Computed values

1. short-circuited Ru(0001)/ZrO2(111)/Ru(0001) capacitor with a polar Pca2_1 film, 6 cation planes thick, hcp Ru strained to fit the film, abrupt single-domain model, polarization counted from cubic fluorite, with 1 O added for each outermost cation at its top interface, polarized away from the top interface, planes counted from the interface that the polarization points away from: r2SCAN+rVV10 (remark: not checked against measurements) g(EF) for cation layer 1 0.0054 per eV per cation, g(EF) for cation layer 2 0.00028 per eV per cation, g(EF) for cation layer 3 2.2e-05 per eV per cation, g(EF) for cation layer 4 0.00022 per eV per cation, g(EF) for cation layer 5 0.0041 per eV per cation, g(EF) for cation layer 6 0.089 per eV per cation
2. hexagonal WC (tungsten carbide) (P-6m2), diffusion of interstitial Br, at rest Br takes a site of C and pushes that atom out, in the slowest direction, along [001]: r2SCAN + harmonic transition-state theory (remark: not checked against measurements; the small cell strains the interstitial, raising its energy; the small cell strains the saddle, raising its energy; one saddle of the network is mostly a move of host atoms, with an assumed prefactor; a lower path may have been missed; most of the impurity would be trapped at vacancies, so a measured diffusivity would be lower) log10 of the diffusion coefficient in m²/s at 100 °C -94.8, log10 of the diffusion coefficient in m²/s at 400 °C -55.8, log10 of the diffusion coefficient in m²/s at 800 °C -37.7, activation energy for diffusion from the Arrhenius slope at 400 °C 6.48 eV, log10 D0 (D0 in m²/s, T = 400 °C) -7.2
3. near-interface H interstitial at coherently strained In0.5Ga0.5P on GaAs(001), 5.3 Å into the In0.5Ga0.5P from interface 1, bonded to 1 P at charge +1, bonded to 1 Ga at charge -1, Fermi level at the VBM of GaAs, against H2 molecules: DFT-r2SCAN (remark: one site in one model; its depth differs with its charge; not checked against measurements) formation energy for a defect charge of +1 0.86 eV, formation energy for a defect charge of -1 2.13 eV
4. reaction Ir(EtCp)(cod)* → Ir(cyclo[C(CHCH3)CHCHCHCH])(cod)* + H* on Ir(211) precovered with 1.1 (EtCp) per nm², 1.82 nm² cell, cod: 1,5-cyclooctadiene: harmonic transition-state theory on RPBE//rev-vdW-DF2 (remark: the layer rearranges into a higher form than its reference, and a lower one may exist; the search may have missed a lower arrangement of the layer; any barrier to entering the layer is left out; may be too fast, as any rise to the separated fragments isn't counted) base-10 logarithm of the reaction probability per incident gas molecule at 300 °C, if not blocked by the layer -16.4
5. the reaction cyclo[C(CH2CH3)CH2CH2CH2CH]* → cyclo[C(CH2CH3)CH2CH2CHCH]* + H* on Al-terminated Ni2Al3(10-11): harmonic transition-state theory on RPBE//rev-vdW-DF2 base-10 logarithm of the forward reaction rate constant in s⁻¹ at 200 °C 3.4, base-10 logarithm of the forward reaction rate constant in s⁻¹ at 300 °C 5.1, base-10 logarithm of the forward reaction rate constant in s⁻¹ at 400 °C 6.3, log10 of the backward rate constant in site⁻¹ s⁻¹ at 300 °C and unit coverages 4.7, log10 γ at 300 °C, γ = reaction probability per gas-surface collision -9.6
6. (111) CdF2 surface, reaction Cd* + 2 F* + Si(CH3)3(OCH3)(g) → Cd vacancy + CdF(OCH3)(g) + SiF(CH3)3(g) at a top Cd atom (originally bonded to 7 F), 1.50 nm² cell: RPBE//r2SCAN+rVV10 (remark: r2SCAN+rVV10 missed its lab check on which materials etch) energy of the overall reaction per atom removed 2.22 eV
7. Ti-doped m-Hf0.5Zr0.5O2 (P21/c), 12.5 cat% Ti, clamped to the polar phase's (001) plane at -2% biaxial strain, in its own lowest orientation, one quasi-random Hf14Zr14Ti4O64 cell: DFT-r2SCAN (remark: not checked against measurements) shortest lattice parameter of the pseudocubic cell 4.909 Å, intermediate axis length of the pseudocubic unit cell 5.161 Å, longest pseudocubic axis 5.330 Å
8. non-crystalline In-Zn oxide of metal composition In:Zn = 1:5, Zn atom (bonded to 4 O; 3.67 Å from the defect) at an O vacancy (charge 0; the missing O was bonded to 4 Zn; nearest metals Zn at 1.6 Å, Zn at 1.7 Å, Zn at 1.8 Å, Zn at 2.5 Å and In at 3.0 Å): DFT-r2SCAN (remark: such values missed their lab check; a learned potential made the glass; it may ionize in a larger cell) ⁶⁷Zn NMR quadrupolar coupling parameter C_Q 14.6 MHz, quadrupole asymmetry parameter η 0.80
9. elementary step H2* → 2H* on Rh(211) with a Cl precoverage of 5.6 × 10¹⁴ atoms/cm², 1.07 nm² cell: optB88-vdW//rev-vdW-DF2 (remark: the same calculation in rev-vdW-DF2 missed its lab check on clean surfaces' barriers) forward activation barrier from the adsorbed reactant 0.05 eV, reverse activation barrier from the separately adsorbed products 0.51 eV, transition-state energy relative to the gas-phase reactant -0.17 eV, ΔΔE_TS (covered − clean, each vs. gas phase) 0.33 eV
10. aqueous conversion of [TiO(C6H5NO2)(H2O)4]²⁺ (distorted octahedral, singlet, ligand bound by 1 carboxyl O, protonated at ring N) to [Ti(C6H5NO2)(OH)2(H2O)3]²⁺ (octahedral, singlet, ligand bound by 1 carboxyl O, protonated at ring N), balanced by liquid water; ligand, in any protonation state: picolinate: r2SCAN-D4/SMD//B3LYP-D4 with no outer waters (remark: not checked against measurements) standard Gibbs energy change at 25 °C -8.7 kJ/mol
11. non-crystalline Ga-Zn oxide of metal composition Ga:Zn = 1:1, O atom (bonded to 2 Ga and 1 Zn at 1.82 to 2.18 Å), defect-free, quenched sample 3: HSE06 on r2SCAN geometries (remark: such values missed their lab check; a learned potential made the glass) C_Q(¹⁷O) 4.07 MHz
12. a-SiO2 (4.1 OH/nm²), band of the O-H stretch of hydrogen-bonded OH bonded to Si (one mode per cell) at the reacting site before the step O-H* + O-HfI3* → (O)2HfI2* + HI (earlier: HfI4 binds at O-H and loses I as HI), 1.5 nm² cell: r2SCAN+rVV10 (remark: such values missed their lab check in r2SCAN+rVV10; one small patch, and a learned potential made the glass; rough for a hydrogen-bonded group) anharmonicity-corrected wavenumber (Morse model) 3304 cm⁻¹
13. gaseous InBr3(PMe3), name: tribromo(trimethylphosphine)indium: binary-encounter-Bethe (BEB) theory on G0W0 levels//ωB97X-D3(BJ) (remark: not checked against measurements) total ionisation cross section σ_ion for 10 eV electrons 0.0555 Å², total ionisation cross section σ_ion for 12 eV electrons 2.33 Å², total ionisation cross section σ_ion for 15 eV electrons 6.61 Å², total ionisation cross section σ_ion for 20 eV electrons 13.7 Å², total ionisation cross section σ_ion for 30 eV electrons 22.8 Å², total ionisation cross section σ_ion for 50 eV electrons 29.3 Å²
14. Pt(111) slab with a p(2×2) array of O adatoms in threefold fcc positions (¼ monolayer), surface Pt atom (bonded to 9 Pt, and to C of the adsorbate; 1.0 Å below the adsorbate-free surface's top heavy atom; one of 2 alike) beside the adsorbed product of the step RuCp2 → Ru(C5H5)* + C5H5*, coverage 0.94 per nm²: r2SCAN ΔSCF on r2SCAN+rVV10 geometries (remark: its lab check passed, but had no case like this; the program warned about the relaxation's electronic state; the product may have lower forms) BE(Pt 4f7/2) relative to the Fermi edge with single-line experimental calibration 71.27 eV, platinum 4f7/2 core-electron binding energy shift (ΔCEBE) from the same level in the substrate 0.21 eV, initial-state contribution to the Pt 4f7/2 core-level shift relative to the substrate peak -0.16 eV, final-state contribution to the Pt 4f7/2 core-level shift relative to the substrate peak 0.37 eV
15. amorphous In-Ga-Zn oxide (In:Ga:Zn = 1:3:6), Zn atom (bonded to 4 O; 3.70 Å from the defect) at an O vacancy with one H 3.6 Å away (charge -1; as H on metal; the missing O was bonded to 4 Zn; the metals nearest to the vacant site are Zn at 1.6 Å, In at 1.6 Å, Zn at 1.9 Å, Zn at 3.3 Å and Zn at 3.5 Å): LAK on r2SCAN geometries (remark: such values missed their lab check; a learned potential made the glass; metals trap two of the electrons, and in HSE06 such forms are almost never as stable as charge +1) ⁶⁷Zn NMR quadrupolar coupling parameter C_Q 18.2 MHz
16. polar orthorhombic (Pca21) HfO2 with Ti on 6.25% of the cation sites, (001) film at 0% biaxial strain, one quasi-random Hf30Ti2O64 cell, uniform polarization reversal with oxygen crossing the cation planes, through Pbcm: HSE06 on r2SCAN+rVV10 geometries (remark: not checked against measurements) energy barrier for polarization reversal 183.6 meV per formula unit
17. wurtzite CdS (P63mc) with Ga on 2.78% of the Cd sites (5.5×10²⁰ cm⁻³), periodic array of neutral dopants, at the undoped r2SCAN+rVV10 lattice, no spin-orbit coupling: HSE06 on r2SCAN geometries (remark: not checked against measurements) Fermi level relative to the conduction band minimum 0.957 eV
18. a-InGaZnO (In:Ga:Zn = 1:2:1), Ga atom (bonded to 4 O; 3.33 Å from the defect) at interstitial H (charge -1; as a hydroxyl; nearest metals Ga at 2.4 Å, Ga at 2.5 Å, In at 3.1 Å, Ga at 3.3 Å and Ga at 3.3 Å): DFT-r2SCAN (remark: not checked against measurements; a learned potential made the glass; metals trap two of the electrons, and in HSE06 such forms are almost never as stable as charge +1; includes a lasting rearrangement of the glass; without the cell's charged background, about 0.2 eV higher per unit of positive charge; with the core hole its sign may differ) initial-state ΔBE(Ga 1s) vs. the Ga mean in the defect-free film 0.29 eV, initial-state Ga 1s core-level shift (CLS) from the same atom's binding energy in the pristine structure 0.14 eV
19. a-InGaZnO (In:Ga:Zn = 2:1:3), Ga atom (bonded to 4 O; to 5 O without the defect; 2.61 Å from the defect) at interstitial H (charge -1; as a hydroxyl; nearest metals Zn at 2.4 Å, Ga at 2.5 Å, Ga at 2.5 Å, Ga at 2.6 Å and Zn at 3.3 Å): DFT-r2SCAN (remark: such values missed their lab check; a learned potential made the glass; metals trap two of the electrons, and in HSE06 such forms are almost never as stable as charge +1; includes a lasting rearrangement of the glass) ⁷¹Ga QCC (C_Q) -11.4 MHz, quadrupole asymmetry parameter η 0.89
20. corundum (aluminum oxide), oxygen divacancy (V_O–V_O), net spin 0 μB at charge +2 and 1 μB at charge +1: DD-r2SCAN (remark: such values missed their lab check) FWHM at 0 K of the luminescence from electron capture by a centre of charge +2 0.69 eV, luminescence band width at 0 K for capture of a hole by the defect with charge +1 0.69 eV
21. Pd(111) (clean surface), surface Pd atom (bonded to H and 9 Pd; level with the adsorbate-free surface's top heavy atom; one of 5 alike) beside reacted SiH2Cl2 (split into Cl2Si (on Pd) and 2 × H (on Pd)), coverage 0.95 per nm²: r2SCAN ΔSCF on r2SCAN+rVV10 geometries (remark: its lab check passed, but had no case like this; other products may be lower) BE(Pd 3d5/2) relative to the Fermi edge with single-line experimental calibration 335.08 eV, palladium 3d5/2 core-electron binding energy shift (ΔCEBE) from the same level in the substrate 0.00 eV, initial-state contribution to the Pd 3d5/2 core-level shift relative to the substrate peak -0.28 eV, final-state contribution to the Pd 3d5/2 core-level shift relative to the substrate peak 0.28 eV
22. non-crystalline Ga-Zn oxide of metal composition Ga:Zn = 1:2, O atom (bonded to 4 Zn; 3.20 Å from the defect) at interstitial H (charge -1; as H on metal; nearest metals Zn at 1.6 Å, Zn at 1.7 Å, Ga at 2.7 Å, Zn at 3.0 Å and Ga at 3.5 Å): DFT-r2SCAN (remark: such values missed their lab check; a learned potential made the glass; usually not the lowest form at this charge; includes a lasting rearrangement of the glass) C_Q(¹⁷O) -1.12 MHz, quadrupole asymmetry parameter η 0.63
23. an extra Zr atom in amorphous Cu50Ta50, relaxed from the largest voids, mean over sites: DFT-r2SCAN (remark: not checked against measurements; a learned potential made the glass; other atoms move most in some hops) insertion energy at the transition state of the easiest hop, with respect to bulk Zr 1.93 eV
24. wurtzite aluminum nitride, defect pair of the Al vacancy and a Mg-on-Al substitution (V_Al–Mg_Al), charge -1, spin 3/2, about Cs symmetry, nucleus: Al with 4 N at 1.83 to 1.90 Å, 1.83 Å from the atom with the most spin, mean of 2 alike: DFT-HSE06 ²⁷Al CQ -4.35 MHz, η 0.08, site spin magnetisation (Voronoi-cell integration) 0.004 electrons, Ns↑ − Ns↓ in the atom's PAW sphere -0.003 electrons, p-orbital spin population in the atom's PAW sphere -0.004 electrons, d-projected spin magnetization within the atom's PAW sphere 0.006 electrons
25. cassiterite (tin dioxide), Tc-on-Sn substitution (Tc_Sn), charge 0, spin 3/2, about D2h symmetry: PBEsol on HSE06 geometries net unpaired spin on all oxygen atoms combined 0.67 electrons, net unpaired spin on all tin atoms combined 0.07 electrons, net unpaired spin on all technetium atoms combined 2.26 electrons
26. a-InGaZnO4 (6.9 OH/nm²), band of the antisymmetric C-H stretch of CH3 bonded to Si (6 modes per cell) at the reacting site after the step O-H* + SiMe3(NMe2) → O-SiMe3* + HNMe2, 1.2 nm² cell: r2SCAN+rVV10 (remark: one small patch, and a learned potential made the glass; the product may have lower forms) average bond length for the stretching mode 1.095 Å, interatomic force constant along the bond axis, from the Cartesian Hessian 29.8 eV/Å²
27. O interstitial near the amorphous HfO2/amorphous In3GaZn2O8 interface, 0.3 Å into the amorphous In3GaZn2O8 from interface 2, bonded to 1 Hf + 1 In + 1 O at charge 0, bonded to 2 Hf + 1 In at charge -2, Fermi level at the VBM of amorphous In3GaZn2O8, against O2 molecules: DFT-r2SCAN (remark: one site in one model; its depth differs with its charge; not checked against measurements) formation energy for a defect charge of -2 3.09 eV
28. modified H:Si(110), 1 ML H on top Si sites plus 3.2 H per nm², recoil ejection of SiH3 from the surface, kick along the outward normal to the group SiH3 as a whole, which has 1 Si-Si bond to the surface and whose Si lies 0.91 Å below the highest atom, 1.25 nm² cell at 0 K, one trajectory after a recoil of 4.1 eV: r2SCAN molecular dynamics max. displacement in the slab as the SiH3 group gets clear 0.44 Å
29. ferroelectric orthorhombic hafnia, defect pair of a Sc-on-Hf substitution and a N-on-O substitution (Sc_Hf–N_O), charge +1, spin 1/2, on the O site with 3 Hf at a mean 2.10 Å, about C1 symmetry, nucleus: Hf with 6 O at 2.04 to 2.21 Å and 1 N at 2.19 Å, 2.19 Å from the atom with the most spin: DFT-HSE06 (remark: the electron may be partly the host's own; the isotropic part lacks core polarization) isotropic component of the ¹⁷⁷Hf hyperfine tensor -16.1 MHz, ¹⁷⁷Hf anisotropic hyperfine parameter b (A∥ = a + 2b) -0.34 MHz
30. non-crystalline In-Ga oxide of metal composition In:Ga = 1:2, Ga atom (neighbours O at 1.82, 1.86 and 1.92 Å; H at 1.57 Å; nearest metal Ga at 3.06 Å; 1.57 Å from the defect) at an O vacancy holding one H (charge -1; as H on metal; the missing O was bonded to 1 In and 2 Ga; nearest metals Ga at 1.8 Å, In at 2.1 Å, Ga at 2.4 Å, In at 3.0 Å and Ga at 3.6 Å): HSE06 ΔSCF on r2SCAN geometries (remark: not checked against measurements; a learned potential made the glass; it may ionize in a larger cell; metals trap two of the electrons, and in HSE06 such forms are almost never as stable as charge +1; without the cell's charged background, about 0.2 eV higher per unit of positive charge) Ga 2p core-level binding energy shift relative to the Ga average in the defect-free film -0.23 eV
31. bare Cu2O(111) slab, recoil ejection of O from the surface, kick along the outward normal to the O atom, which has 3 O-Cu bonds to the surface and lies 0.01 Å below the highest atom, 1.24 nm² cell at 0 K: PBEsol on r2SCAN geometries (remark: not checked against measurements) single-point removal energy of neutral O with no geometry optimization 7.13 eV
32. trigonal Nb2N (diniobium nitride) (P-31m), diffusion of interstitial Cl, at rest Cl takes a site of N and pushes that atom out, at the highest saddle for diffusion within the (001) plane, Cl next to 6 Nb and 4 N: DFT-r2SCAN (remark: rough, from a coarse k-mesh) defect relaxation volume 15.1 Å^3